First-principles data

According to BLYP, a Cd_In center (site 1 of 2) in In2GaAlN4 [I-4, tetragonal] (dopant: Cd, 25%) has a calculated widest band gap in the vicinity of the Fermi level of 0.717 eV and a calculated energy of the lowest unoccupied state relative to the highest occupied state of 0.000 eV. According to vdW-DF-C09, an Au_Ni center in La2Ni2Ga [P4/mbm, tetragonal] (on 1 of 12 sublattice sites) has a near-Fermi-level density of states (DOS, window half-width ≈ 0.4 eV) of 0.731 states/eV per atom. At the PBEsol level, a Ti2CoGa3(10-10) slab [P63/mmc, hexagonal] (film thickness 4.3 Å) shows a near-Fermi-level density of states (DOS, window half-width ≈ 0.2 eV) of 1.044 states/eV per atom, a near-EF spin polarization of 2.93 % and a largest single-site spin moment (m_max) of 0.604 Bohr magnetons. At the HISS level, CsPS3 [Immm, orthorhombic] shows a calculated widest band gap in the vicinity of the Fermi level of 3.543 eV and a calculated energy of the lowest unoccupied state relative to the highest occupied state of 3.543 eV.